DFT results

According to WC, Co3Ga (space group Fm-3m) has an average volume per atom of 11.2 Å^3/atom.
According to AM05, UIr2Si2 (space group P4/nmm) (remark: not the ground state) has a magnetic moment of 0.19 μ_B/atom.
According to SevenNet-0 (machine-learned potential), Cd5Zn2Se7 (space group R3m) has a softest optical mode frequency at q = 0 (negative if unstable) of 19.42 cm-1.
At the GGA-PBEsol level, MgPd5Al4 (space group P4/mmm) (-3% biaxial strain in (100), no Poisson relaxation) shows a mean density of states in a window of roughly ±0.2 eV centred on EF of 0.328 states/eV per atom and an average of the two in-plane principal stresses (tension taken as positive) of -10.88 GPa.
At the HSE level, CaCo2Ga2 (space group I4/mmm) shows a compression modulus of 82 GPa.
At the GGA-PBEsol level, K2HgSiSe4 (space group I-42m) shows a Debye characteristic temperature from elastic data of 169.4 K.
At the GGA-PBEsol level, RuNi3 (space group Pm-3m) (keeping the RuPd3 lattice) shows a magnetic moment of 1.06 μ_B/atom.
According to r²SCAN, AlSBr (space group P2_1/m) (keeping the AlSCl lattice) has a calculated band-gap energy of 3.29 eV.